r2SCAN meta-GGA gives ordered Sc0.25In0.75N (space group Pm-3m) a modulus of rigidity (Hill average) of 114.7 GPa, a polycrystalline Young's modulus (Hill) of 286.9 GPa, a ΔH_mix relative to ScN (Fm-3m) and InN (Fm-3m) of 47.70 meV atom⁻¹, a VRH Poisson's ratio of 0.251, a speed of sound (longitudinal, polycrystalline) of 6.784 km/s and a vt (polycrystal) of 3.914 km/s.

PET-OMat-S (machine-learned potential) predicts that Fe3Pd2Pt (space group P4/mmm) has a modulus of rigidity (Hill average) of 79.74 GPa, a polycrystalline Young's modulus (Hill) of 204.1 GPa, a second-order elastic constant C11 of 286.1 GPa, a second-order elastic constant C12 of 38.11 GPa, a second-order elastic constant C13 of 124.2 GPa and a second-order elastic constant C33 of 252.8 GPa.

PET-OMat-S (machine-learned potential) predicts that Ni3Ga4 (space group C2/m) has a modulus of rigidity (Hill average) of 31.01 GPa, a polycrystalline Young's modulus (Hill) of 84.30 GPa, a VRH Poisson's ratio of 0.359, a speed of sound (longitudinal, polycrystalline) of 4.371 km/s, a vt (polycrystal) of 2.049 km/s and a θD from elastic constants of 280.9 K.

PET-OMAD-S+D3(BJ) (machine-learned potential) gives BiSb3Se2Te3S (space group Cm) a modulus of rigidity (Hill average) of 20.78 GPa, a polycrystalline Young's modulus (Hill) of 53.96 GPa, a highest Γ-point phonon frequency of the simulation cell of 183.1 cm-1, a ΔH_mix relative to BiSb3Se2Te4 (Cm) and BiSb3Se2S4 (Cm) of 13.52 meV atom⁻¹ and a VRH Poisson's ratio of 0.299.